First-principles data

formula, symmetry, theory, result
Y3ZnAl3Si2, P-62m, r²SCAN, intensity reflection coefficient at 450 nm 57 %; intensity reflection coefficient at 550 nm 55 %; intensity reflection coefficient at 633 nm 57 %; intensity reflection coefficient at 650 nm 57 %
Cm5Tc2O12, C2/m, r²SCAN, heat of formation -2.96 eV atom⁻¹
Zn2MnN3, Cmc21, r²SCAN, elastic modulus c11 284 GPa; elastic modulus c12 118 GPa; elastic modulus c13 110 GPa; elastic modulus c22 275 GPa; elastic modulus c23 121 GPa; elastic modulus c33 301 GPa
ZrPd4Zn5, P4/mmm, r²SCAN, intensity reflection coefficient at 450 nm 44 %; intensity reflection coefficient at 550 nm 56 %; intensity reflection coefficient at 633 nm 65 %; intensity reflection coefficient at 650 nm 67 %
Ba2GeBi5, I4mm, r2SCAN+rVV10, NN Ge–Bi separation 2.87 Å; NN Ba–Bi separation 3.69 Å
C24H16N2, Cm, r2SCAN+rVV10, calculated band gap 3.04 eV
CrTaTe4, C2/m, r2SCAN+rVV10, average Bader volume of Cr 11.9 Å3; average Bader volume of Ta 15.6 Å3; average Bader volume of Te 34.7 Å3
Fe10AlB3, Fm-3m, r²SCAN, volume per atom 10.8 Å³/atom